{"formula": "monoclinic Ga1 I1 Se1", "sg": "P21/m", "xc": "SCAN", "remark": "doubtful: it includes the strain energy of another functional's geometry", "formation energy [eV/atom]": -0.66}
{"formula": "Li3PS3", "sg": "R3m", "xc": "DFT (PBEsol)", "formation energy [eV/atom]": -0.94}
{"formula": "trigonal Ca1 Cd1 O2", "sg": "P3121", "xc": "r2SCAN+rVV10", "formation energy [eV/atom]": -2.10}
{"formula": "Pb4MgS3Se2", "sg": "I4mm", "xc": "DFT (LDA)", "formation energy [eV/atom]": -0.69}
{"formula": "orthorhombic Ba2 O3 Zn1", "sg": "Immm", "xc": "MS-PBEl", "formation energy [eV/atom]": -2.08}
{"formula": "orthorhombic Al2 Ni1 Sc1", "sg": "Cmcm", "xc": "DFT (PBEsol)", "formation energy [eV/atom]": -0.67}
{"formula": "tetragonal Ag1 Ba1 Mg2 Si1", "sg": "I4mm", "xc": "PET-OMAD-S (machine-learned potential)", "formation energy [eV/atom]": -0.28}
{"formula": "orthorhombic Al3 As2 Ga1 N2", "sg": "Amm2", "xc": "vdW-DF2", "formation energy [eV/atom]": -0.56}
{"formula": "rhombohedral Cu1 Ge2 La1", "sg": "R-3m", "xc": "DFT (LDA)", "formation energy [eV/atom]": -0.48}
{"formula": "monoclinic Ag4 Br2 Cl1 H1", "sg": "P2/m", "xc": "hybrid DFT (HSE06)", "formation energy [eV/atom]": -0.29}
{"formula": "CePdP", "sg": "P63/mmc", "xc": "AM05", "formation energy [eV/atom]": -1.20}
{"formula": "monoclinic As3 Ga1 In3 Sb1", "sg": "Pm", "xc": "SOGGA", "formation energy [eV/atom]": -0.11}
{"formula": "Be2Zn3S4Se", "sg": "I-4m2", "xc": "vdW-DF2", "formation energy [eV/atom]": -0.99}
{"formula": "SrAlF6", "sg": "Fm-3m", "xc": "TPSS", "formation energy [eV/atom]": -3.20}
{"formula": "orthorhombic As1 Mg1 Sb1 Sr2", "sg": "Cmc21", "xc": "PET-OMat-S (machine-learned potential)", "formation energy [eV/atom]": -0.99}
{"formula": "NiP2", "sg": "Pnnm", "xc": "hybrid DFT (HSE06)", "remark": "doubtful: it includes the strain energy of another functional's geometry", "formation energy [eV/atom]": -0.44, "lab value": "NiP2 (C2/c): formation enthalpy = -40 kcal/mol (298 K)"}